Calculated properties

ZnMg4S2Se3 in I-4m2 by SevenNet-l3i5 (machine-learned potential) -> V/N 25 A^3/atom
Sb2Te3, sheet by PBEsol -> electron affinity 4.1 eV
BiHBrI in P3m1 by r2SCANh -> theoretical minimum direct band gap 1.732 eV
Cd5Hg2Te7 in R3m by vdW-DF-C09 (remark: doubtful: it includes the strain energy of another functional's geometry) -> formation energy from the elements -0.2 eV atom⁻¹
Ru5Co3PtNi in P4mm by PBEsol (remark: doubtful) -> density of states within about 0.2 eV of the Fermi energy 1.289 states/eV per atom, spin polarization near EF -4.74 %
CaCuO2 in Cmmm, +1.5% uniaxial strain along [001], other dimensions held by PBEsol -> density of states within about 0.2 eV of the Fermi energy 0.270 states/eV per atom, E_strain 1.502 meV atom⁻¹, stress along the uniaxial loading direction (positive for tension) 2.766 GPa
Ba2CdS3 in Pnma, [100], [001] shear strain component = +3.6% by r²SCAN -> theoretical minimum direct band gap 2.588 eV
In2Ga2BAs5 in Cm, +1% axial strain in the [100] direction by MACE-MPA-0 (machine-learned potential) -> V/N 24 A^3/atom
PtPd3 in Cmmm by r²SCAN -> vt (polycrystal) 1.899 km/s, elastic Debye temperature θD 259.1 K
TaHfC2 in C2/m by LDA -> formation energy from the elements -0.9 eV atom⁻¹
rock-salt ScSb in Fm-3m by SevenNet-0 (machine-learned potential) -> incompressibility 53 GPa [measured: bulk modulus 58 GPa]
K5CuO2Te in P4/mmm by PBEsol -> elastic tensor component C33 51.18 GPa, elastic tensor component C44 7.68 GPa, Poisson's ratio (Hill) 0.301, longitudinal acoustic velocity (polycrystalline average) 3.810 km/s, vt (polycrystal) 2.032 km/s, elastic Debye temperature θD 222.1 K